Computed values

ωB97M-V/SMD//B3LYP-D4 with 12 explicit outer waters predicts that [Hf(CO3)(OH)2(H2O)3] dissolved in water (pentagonal bipyramidal, singlet, ligand bound by 2 O; ligand, in any protonation state: carbonate) has a total intrinsic atomic orbital charge on the outer waters of 0.02 e.
ωB97M-V/SMD//B3LYP-D4 with 12 explicit outer waters gives [TiO(SO4)(H2O)4] dissolved in water (octahedral, singlet, ligand bound by 1 sulfuryl O; ligand, in any protonation state: sulfate) a total intrinsic atomic orbital charge on the outer waters of 0.19 e.
ωB97M-V/SMD//B3LYP-D4 with 12 explicit outer waters gives aqueous [Hg(NH3)2(H2O)2]²⁺ (seesaw, singlet) a total intrinsic atomic orbital charge on the outer waters of 0.37 e.
ωB97M-V/SMD//B3LYP-D4 with 12 explicit outer waters gives the aqueous [WF7(OH)]²⁻ ion (DD-8 geometry, singlet) a total intrinsic atomic orbital charge on the outer waters of -0.27 e.
ωB97M-V/SMD//B3LYP-D4 with 12 explicit outer waters predicts that [Ga(CH3N5)(OH)2(H2O)3]⁺ in aqueous solution (octahedral, singlet, ligand bound by 1 ring N, protonated at ring N; ligand, in any protonation state: 5-aminotetrazolate) has a total intrinsic atomic orbital charge on the outer waters of 0.24 e.
ωB97M-V/SMD//B3LYP-D4 with 12 explicit outer waters predicts that [Zr(O2)(OH)2(H2O)2] dissolved in water (roughly trigonal prismatic, singlet, ligand bound by 2 O; ligand, in any protonation state: peroxide) has a total intrinsic atomic orbital charge on the outer waters of 0.01 e.
ωB97M-V/SMD//B3LYP-D4 with 12 explicit outer waters gives the [Co(C3H4N2)(OH)(H2O)4]²⁺ complex in water (octahedral, singlet, ligand bound by 1 ring N, protonated at ring N; ligand, in any protonation state: pyrazole) a total intrinsic atomic orbital charge on the outer waters of 0.61 e.
ωB97M-V/SMD//B3LYP-D4 with 12 explicit outer waters gives [Ce(C6H4O2)(H2O)6]⁺ in aqueous solution (dodecahedral, doublet, ligand bound by 2 phenolic O; ligand, in any protonation state: catecholate) a total intrinsic atomic orbital charge on the outer waters of 0.16 e.